r2SCAN+U predicts that Cu₂CmO₄ [No. 88] has a sizes of spin moments (with spin-orbit coupling, Cm) of 6.23 μB.
r2SCAN+rVV10 gives FrHCl₆ [No. 12] a mean Bader charge (Fr) of 0.90 e, a mean Bader charge (H) of 0.40 e and a mean Bader charge (Cl) of -0.22 e.
r²SCAN predicts that Y₃CuZn₂ [No. 123] has a volume of 22.0 Å³ per atom.
r2SCAN shifted to the HSE06 gap gives K6H2ClF3 [C2/m] a refractive index at long wavelengths of 1.49, an electronic permittivity of 2.23, a refractive index at 589 nm of 1.51, a birefringence at long wavelengths of 0.005, a birefringence at 589 nm of 0.006 and a Abbe number of 35.
r²SCAN gives NbPd₁₅Zn₄ [No. 123] a reflectance (450 nm) of 56 %, a reflectance (550 nm) of 63 %, a reflectance (633 nm) of 63 % and a reflectance (650 nm) of 63 %.
r2SCAN+rVV10 predicts that the 121Sb Mössbauer parameters of Y₃ScSb₂ [No. 71] has an isomer shift against InSb (Sb) of 1.99 mm/s, a quadrupole coupling (Sb) of 0.79 mm/s, a field gradient Vzz (Sb) of -1.81 ×10²¹ V/m² and a field gradient's asymmetry (Sb) of 0.31.
r²SCAN predicts that Ca₂AcRuO₆ [No. 7] has a distance to the next valence band of its spin of 0.00 eV.
r²SCAN predicts that TiMo₈ [No. 139] has an interband ε2 (0.5 eV) of 61, an interband ε2 (0.75 eV) of 45, an interband ε2 (1 eV) of 44, an interband ε2 (1.25 eV) of 38, an interband ε2 (1.5 eV) of 34 and an interband ε2 (2 eV) of 27.
r²SCAN predicts that ordered Ga₁.₅Al₀.₅O₃ [No. 2] has an elastic constant (C44) of 84.3 GPa, an elastic constant (C55) of 62.4 GPa, an elastic constant (C66) of 108 GPa, an elastic constant (C14) of -15.0 GPa, an elastic constant (C15) of 0.1 GPa and an elastic constant (C16) of 0.1 GPa.
r²SCAN gives Zr₂VMn₃ [No. 166] a resistivity times mean free path along worst axis of 30.5 ×10⁻¹⁶ Ω m² and a spin polarisation of current of 51 %.
r²SCAN gives AgCu₄F₇ [No. 44] a volume of 12.5 Å³ per atom.
r²SCAN predicts that VRuPt3 [C2/m] has a formation energy of -0.32 eV per atom.
r²SCAN gives Y2PS [R-3m] a plasma frequency of 5.09 eV, a rms Fermi velocity of 8.38 ×10⁵ m/s, a resistivity times mean free path of 16.4 ×10⁻¹⁶ Ω m², a lowest plasma frequency of 4.87 eV, a highest plasma frequency of 5.20 eV and a resistivity times mean free path along best axis of 16.0 ×10⁻¹⁶ Ω m².
r2SCAN+rVV10 predicts that Na₂SbBr₅ [No. 5] has an electron mass (along b) of 0.12 m_e, an electron mass (along c) of 15 m_e and an electron mass (normal to the bc plane) of 45 m_e.
r²SCAN predicts that Li₃CmAs₂ [No. 164] has a formation energy with spin-orbit coupling of -1.093 eV/atom and a states at Fermi level with spin-orbit coupling of 0.014 per eV per atom.
HSE06 gives Rb₂AgYF₆ [No. 14] a calculated band gap of 5.07 eV.